| Compound | Space group | System | Functional | Remark | Result |
|---|---|---|---|---|---|
| B1 magnesium oxide | - | gold on the magnesium site (AuMg) | HSE | - | distance from the Au atom to its nearest neighbour, O (charge +3) 1.99 Å; displacement of the Au atom from the lattice site (charge +3) 0.00 Å; distance from the Au atom to its nearest neighbour, O (charge +2) 2.02 Å; displacement of the Au atom from the lattice site (charge +2) 0.00 Å; distance from the Au atom to its nearest neighbour, O (charge +1) 2.17 Å; displacement of the Au atom from the lattice site (charge +1) 0.00 Å |
| disilicon dinitride oxide | Cmc21, #36 | gold in an interstitial position (Au_i) | HSE | - | distance from the Au atom to its nearest neighbour, O (charge +1) 2.32 Å; distance from the Au atom to its nearest neighbour, O (charge 0) 2.55 Å; distance from the Au atom to its nearest neighbour, O (charge -1) 2.42 Å |
| monoclinic HfO2 | P21/c | Au on Hf's site | r²SCAN | - | distance from the Au atom to its nearest neighbour, O (charge -3) 1.99 Å; displacement of the Au atom from the lattice site (charge -3) 1.24 Å |
| alpha-gallium oxide | - | gold on the gallium site (AuGa) | HSE | - | distance from the Au atom to its nearest neighbour, O (charge -1) 2.08 Å; displacement of the Au atom from the lattice site (charge -1) 0.19 Å; distance from the Au atom to its nearest neighbour, O (charge -2) 2.11 Å; displacement of the Au atom from the lattice site (charge -2) 0.69 Å |
| cubic yttrium oxide | - | gold in an interstitial position (Au_i) | DD-RSH-CAM | this charge state isn't settled | distance from the Au atom to its nearest neighbour, O (charge -2) 2.38 Å; distance from the Au atom to its nearest neighbour, O (charge -3) 2.48 Å |
| inverse spinel zinc orthostannate | P4122, #91 | gold on the zinc site (AuZn), Wyckoff position 4c, coordinated by 4 O at an average distance of 1.99 Å | DD-RSH-CAM | - | distance from the Au atom to its nearest neighbour, O (charge +3) 1.92 Å; displacement of the Au atom from the lattice site (charge +3) 0.98 Å; distance from the Au atom to its nearest neighbour, O (charge +1) 2.05 Å; displacement of the Au atom from the lattice site (charge +1) 0.01 Å; distance from the Au atom to its nearest neighbour, O (charge 0) 2.00 Å; displacement of the Au atom from the lattice site (charge 0) 0.46 Å |
| t-zirconia | - | gold in an interstitial position (Au_i) | r²SCAN | the guest may have taken a host atom's site; this charge state isn't settled | distance from the Au atom to its nearest neighbour, O (charge -1) 2.42 Å |
| α-quartz silica | - | gold in an interstitial position (Au_i) | DD-RSH-CAM | - | distance from the Au atom to its nearest neighbour, O (charge +3) 1.91 Å; distance from the Au atom to its nearest neighbour, O (charge +2) 2.03 Å; distance from the Au atom to its nearest neighbour, O (charge +1) 2.12 Å; distance from the Au atom to its nearest neighbour, Si (charge -1) 2.31 Å |
| ordered Hf0.5Zr0.5O2 | Cmmm, #65 | gold on the zirconium site (AuZr) | HSE | - | distance from the Au atom to its nearest neighbour, O (charge -3) 1.99 Å; displacement of the Au atom from the lattice site (charge -3) 1.12 Å |
| indium gallium zinc oxide | R3m, #160 | gold on the indium site (AuIn) | HSE | - | distance from the Au atom to its nearest neighbour, O (charge +2) 2.01 Å; displacement of the Au atom from the lattice site (charge +2) 0.02 Å; distance from the Au atom to its nearest neighbour, O (charge +1) 2.02 Å; displacement of the Au atom from the lattice site (charge +1) 0.01 Å; distance from the Au atom to its nearest neighbour, O (charge 0) 2.03 Å; displacement of the Au atom from the lattice site (charge 0) 0.02 Å |
| zircon-type ZrSiO4 | - | gold on the silicon site (AuSi) | HSE | - | distance from the Au atom to its nearest neighbour, O (charge -2) 1.92 Å; displacement of the Au atom from the lattice site (charge -2) 0.69 Å; distance from the Au atom to its nearest neighbour, O (charge -3) 1.93 Å; displacement of the Au atom from the lattice site (charge -3) 0.89 Å |